First-principles data

1. AgCu2Cl4 in P-42m, under 2 GPa pressure: PET-MAD-S 1.6 (machine-learned potential) volume 22 Å^3/atom
2. W2VSnS8 in Imm2, (010) in-plane biaxial strain of -2.25%: r2SCAN+D3(BJ) volume 18 Å^3/atom
3. Hf3Sn in Pm-3m: SCAN volume 21 Å^3/atom
4. Ta5Mo in Cmmm, under 8 GPa pressure: EAM (force field) volume 17 Å^3/atom